Computed values

DFT (r2SCAN) run on ReMoS₂Se₂ in No. 187 finished: total density of states (TDOS) at EF = 0.345 states/eV per atom, electron spin polarization in an energy window around EF = 70.46 %, maximum spin magnetic moment on a single atom = 0.529 μB
DFT-PBEsol run on Cd₃S₂Se in No. 164, (101̄0) plane strained biaxially by +0.5% finished: total density of states (TDOS) at EF = 0.114 states/eV per atom, strain energy per atom = 0.411 meV/atom, average in-plane stress (σxx + σyy)/2 (tensile > 0) = 0.618 GPa
DFT (LDA) run on FeHfSe in No. 216 finished: total density of states (TDOS) at EF = 0.109 states/eV per atom
DFT-PBE run on rock-salt zirconium(IV) carbide finished: total density of states (TDOS) at EF = 0.152 states/eV per atom, ⟨vF⟩ = 5.443 10⁵ m/s
DFT-PBEsol run on hafnium monosilicide in No. 225 finished: total density of states (TDOS) at EF = 0.257 states/eV per atom, energy relative to the Pnma phase = 299.5 meV/atom
DFT-PBE run on RuZrSr₂O₆ in No. 123, input structure in space group P4mm finished: total density of states (TDOS) at EF = 0.264 states/eV per atom, electron spin polarization in an energy window around EF = -80.79 %, maximum spin magnetic moment on a single atom = 1.097 μB, energy relative to the P4/mmm phase = 0.00 meV/atom
DFT-PBEsol run on SnCdCu₂O₄ in No. 164, under 10 GPa finished: total density of states (TDOS) at EF = 0.374 states/eV per atom, electron spin polarization in an energy window around EF = -35.99 %, maximum spin magnetic moment on a single atom = 0.151 μB
DFT-PBEsol run on ordered W₀.₅Mo₀.₅N in No. 25, (010) plane strained biaxially by +3% finished: total density of states (TDOS) at EF = 0.566 states/eV per atom, ⟨vF⟩ = 4.946 10⁵ m/s